Simulation summary

1. otherwise H-covered Si(001)-2×1 with rebonded SB steps, reaction GeH3SiH3(g) → GeH2SiH3* + H* (dissociative adsorption) at two neighbouring rebonded atoms at a step's foot (bare Si and bare Si), 4.73 nm² cell: transition-state theory on HSE06-D3(BJ)//r²SCAN+rVV10 (remark: r2SCAN+rVV10 missed its lab check on barriers) base-10 logarithm of the per-site rate (s⁻¹, per free site) of barrier crossing from the gas at 1 Torr and 600 °C 4.4, base-10 logarithm of the per-site rate (s⁻¹, per free site) of barrier crossing from the gas at 1 Torr and 800 °C 3.9, base-10 logarithm of the per-site rate (s⁻¹, per free site) of barrier crossing from the gas at 1 Torr and 1000 °C 3.5
2. α-cristobalite SiO2(101) with 4.9 ≡Si-OH per nm² (one OH per surface Si bearing it), etch step (*O)3Si(OH) + HF(g) → (*O)3SiF + H2O(g) (HF replacing OH, with a neighbouring group of the surface as the proton's relay), 1.63 nm² cell: transition-state theory on rev-vdW-DF2//r²SCAN+rVV10 (remark: r2SCAN+rVV10 missed its lab check on barriers) log10 of the rate per empty site in s⁻¹ for gas-phase reactant at 1 Torr crossing the barrier at 25 °C -18.2, log10 of the rate per empty site in s⁻¹ for gas-phase reactant at 1 Torr crossing the barrier at 250 °C -9.9, log10 of the rate per empty site in s⁻¹ for gas-phase reactant at 1 Torr crossing the barrier at 600 °C -5.4, common logarithm of the elementary-step rate constant in s⁻¹ at 25 °C, referenced to the adsorbed state -18.0, common logarithm of the elementary-step rate constant in s⁻¹ at 250 °C, referenced to the adsorbed state -5.3, common logarithm of the elementary-step rate constant in s⁻¹ at 600 °C, referenced to the adsorbed state 1.4